Crystal  Space group  Case  Functional  Remark  Result
CsUZrTe5  No. 51  neutral U monovacancy, 32-atom supercell, elemental reference states  SevenNet-0 (machine-learned potential)  -  defect formation enthalpy ΔHf 2.50 eV
Ta2V4RhNi  No. 6  -  LAK  doubtful: it includes the strain energy of another functional's geometry  excess enthalpy over a mechanical mixture of Pm-3 V6RhNi and Pm-3 Ta6RhNi 36.82 meV per atom